Compound & Symmetry & Case & Method & Remark & Result \\
\hline
K3NbO8 & I-42m, tetragonal & neutral V_{O} defect (3-fold site), simulation box of 24 atoms & PBEsol & - & computed largest eigenvalue gap in the neighborhood of the Fermi level 2.736 eV; computed ε(lowest unoccupied) − ε(highest occupied) 2.736 eV \\
ScSi2NbO8 & I-4m2, tetragonal & - & PBEsol & - & volume per atom 10.4 A^3/atom \\
cubic CsO4Cl & - & (001) facet, 16.2 Å thick & PBE & - & surface energy per unit area 0.05 J m-2 \\
Zr3N2 & R-3c, rhombohedral & (0001) facet, 5.2 Å thick & LDA & - & electronic DOS in a window of about ±0.2 eV centered on the Fermi energy 1.081 states/eV per atom \\
PtNiGeSi & P21/m & - & PET-OMat-S (machine-learned potential) & without LO-TO splitting & highest Γ-point phonon frequency 385 cm⁻¹ \\
AlGaP2 & P3m1 & (11-20) surface, 5.8 Å film & PBE & - & mean nearest-neighbour (NN) spacing 2.348 angstrom; vertical distance between the film's topmost and bottommost nuclei 4.254 angstrom; minimum atomic pair distance r_min 2.318 angstrom \\
RbMgH3 & Pm-3m, cubic & Ba_{Rb} defect, substitution level 1/8 & PBE+D3 & doubtful & total spin moment ms of the cell 0.407 μB; largest local magnetic moment (spin contribution) 0.008 μB \\
zircon-type ZrSiO4 & - & (110) facet, 7.0 Å thick & PBE & doubtful: it includes the strain energy of another functional's geometry & surface energy per unit area 1.09 J m-2 \\